Computed values

CuHgTa (space group P4/nmm, No. 129) | TM | DOS within ~0.2 eV of EF 0.587 states/eV per atom
Se5Ti3 (space group C2/c, No. 15) | MACE-MPA-0 (machine-learned potential) (remark: without LO-TO splitting) | highest optical phonon frequency at Γ 255 1/cm